Within DFT-PBE, WMoC2 (Pmm2) is found to have a density of states N(E) averaged over approximately EF ± 0.4 eV of 0.193 states/eV per atom.

scheelite lanthanum niobate(001) surface (t_film = 8.8 Å) was studied in DFT (r2SCAN), where its γ_surf equals 0.8 J/m^2.

Within WC, Ba2MoWO8 (I-4) (remark: doubtful: it includes the strain energy of another functional's geometry) is found to have a mixing energy relative to BaWO4 and BaMoO4 in the I41/a structure of 0.164 meV/atom.

Within r2SCANh, Li2PNO6 (R32) is found to have a computed largest gap near EF of 4.299 eV and a computed E_LUMO − E_HOMO of 4.299 eV.

A neutral Ge-on-In antisite defect (site 2 of 3) in GeIn3SbSe7 (P3m1) (supercell of 36 atoms) was studied in rVV10, where its average outward displacement of the defect's nearest neighbors equals -0.022 Å and its maximum displacement of a host atom from its unrelaxed position equals 0.099 Å.

Within DFT-PBE, PbGeSi4C4Sn2 (Cm) is found to have a mean atomic volume of 18 Å3/atom.

Si3CGe2(100) surface (Imm2) (t_film = 7.2 Å) was studied in DFT-PBEsol, where its vacuum work function equals 4.8 eV.

Within DFT (LDA), a freestanding sheet of ZrTiTe4 (P2/m) (1-layer) is found to have a vacuum work function of 5.1 eV.

Within rev-vdW-DF2, a neutral N-site vacancy (next to 1 Hf and 5 Zr) in HfZr2N3 (I4/mmm) (supercell of 30 atoms) is found to have a density of states N(E) averaged over approximately EF ± 0.4 eV of 0.333 states/eV per atom.

RuCuAl4(11-20) surface (R-3m) (t_film = 4.1 Å) was studied in DFT-PBE, where its vacuum work function equals 4.1 eV.

Ni2InSn(110) surface (Fm-3m) (t_film = 9.0 Å) was studied in WC (remark: doubtful: it includes the strain energy of another functional's geometry), where its γ_surf equals 0.9 J/m^2.

The (110) surface of LiPS3 (C2/m) (16.9 Å film) was studied in PBE0@PBE, where its computed energy gap equals 3.8 eV.